crystal  space group  theory  a-axis length [angstrom]  unit-cell edge length b [angstrom]  c-axis lattice parameter [angstrom]  mass per unit volume [g/cc]  average distance from each atom to its closest neighbor [angstrom]  average distance d_avg from Zn to the 4 nearest atoms [angstrom]
ScZnAlO4  Imma  LDA  5.789  5.993  8.339  4.622  1.941  1.972